Simulation summary

[r2SCAN meta-GGA] La3AlTiS7 (P63): calculated band gap = 0.2 eV
[r2SCAN meta-GGA] RbHfAsS (P4/nmm): net magnetic moment = 0.0 μB per atom
[r2SCAN meta-GGA] Cu3Se8 (R-3): density = 6.02 g/cm³, energy above competing phases = 76 meV/atom, cohesive energy = 2.94 eV/atom, states at Fermi level = 0.77 per eV per atom
[r²SCAN+rVV10] Sc2Ge3Br12 (P-3): shear modulus = 9 GPa, Young's modulus = 23 GPa
[r²SCANh] Ag2Al2TeS3 (C2): net magnetic moment = 0.0 μB per atom
[DD-RSH-CAM with spin-orbit coupling] ZnGa2GeP4 (I-42m): calculated excess of the least direct gap over the band gap by DD-RSH-CAM = 0.06 eV
[r2SCAN meta-GGA] Y4N2Te3 (Pnna): volume = 26 Å³ per atom
[r2SCAN meta-GGA] Ba2GaTaO6 (P-3m1): formation energy = -3.0 eV per atom